Computed values

## Sn2PtS3Se3, neutral S vacancy (site 1 of 3) in a sheet, 27-atom cell
PBE results
remark: doubtful
ionization energy: 5.4 eV

## ζ′-Au$_5$Sn
revTPSS results
density of states within about 0.4 eV of the Fermi energy: 0.285 states/eV per atom

## L10 PdAu (P4/mmm)
WC results
mixing energy relative to Pd and Au in the Fm-3m structure: -72.83 meV per atom

## CaMg$_2$As$_2$ (calcium magnesium arsenide) (P-3m1, trigonal), Si$_\text{As}$, 1 out of 12
SCAN results
remark: doubtful
total magnetization of the cell: 0.222 μB
maximum spin magnetic moment on a single atom: 0.026 μB

## intermetallic Ru$_2$Rh (C2/c, monoclinic)
PBEsol results
density of states within about 0.2 eV of the Fermi energy: 0.833 states/eV per atom

## rock salt CdS (Fm-3m, cubic), (110) surface plane, film thickness 9.5 Å
HSE06 results
calculated band gap: 0.4 eV
experiment: bulk CdS (β): band gap = 2.5 eV (single crystal)

## intermetallic TaNbCo$_4$ (F-43m, cubic), neutral Co$_\text{Ta}$, 24-atom simulation cell, with respect to the elemental phases
PBE results
remark: doubtful: it includes the strain energy of another functional's geometry
formation energy: 0.4 eV

## L12 Fe3Pt (Pm-3m), (111) surface, 6.4 Å film
PW91 results
total magnetic moment per atom: 2.3 Bohr magnetons per atom